First-principles data

Q: What does rev-vdW-DF2 give for tetragonal intermetallic YNb2Ru3 (P4/mmm, No. 123)?
A: The formation energy is -0.30 eV per atom.